{"compound": "AlCaGeH", "space_group": "R-3m, #166", "method": "r²SCAN+rVV10", "E_form [eV atom⁻¹]": -0.5}
{"compound": "NbHfC2", "space_group": "P4/mmm, #123", "method": "r²SCAN", "E_form [eV atom⁻¹]": -0.9}
{"compound": "Pt3CaS4", "space_group": "Pm-3n, #223", "method": "r²SCAN+rVV10", "E_form [eV atom⁻¹]": -0.9}
{"compound": "Ba2YAsO6", "space_group": "Fm-3m", "method": "r²SCAN", "E_form [eV atom⁻¹]": -2.8}